formula  space group  system  method  remark  surface energy [J/m^2]
Bi6VO12  R-3  (14-50) surface  r2SCAN  perhaps lowered by a distortion  0.23
Ba4Ga2O7  P2_1/c  (010) face  r2SCAN  -  0.83
Ag2BeSiTe4  I-4  (110) surface  r2SCAN+rVV10  -  0.56
Ti8ON3  P2/m  (120) face  r2SCAN  -  2.54
NbGeSb  P4/nmm  (001) surface  r2SCAN  -  0.94
Ag2HgSnTe4  I-4  (001) face  r2SCAN+rVV10  -  0.35
MnIr5  P2/m  (20-1) face  r2SCAN+rVV10  -  2.81
NbMoB  Cmcm  (041) face  r2SCAN  -  3.30
BiAlTeCl4  I-4  (101) face  r2SCAN  -  0.10
LaY2Te4  Cmcm  (131) face  r2SCAN+rVV10  -  0.64
Cd4OSe3  P-43m  (100) face  r2SCAN  -  0.47
Fe5Sn  Cmmm  (010) face  r2SCAN+rVV10  -  1.83